Formula & Symmetry & System & Functional & Remark & Result \\
\hline
BiGe$_{2}$SbS$_{5}$ & - & freestanding sheet, biaxial in-plane strain ε = +2.25% & PW91 & doubtful & electron affinity 5.14 eV \\
ordered In$_{0.5}$Ga$_{0.5}$S & P$\bar{6}$m2 & - & RPBE+D3 & doubtful: it includes the strain energy of another functional's geometry & energy of formation -0.65 eV per atom \\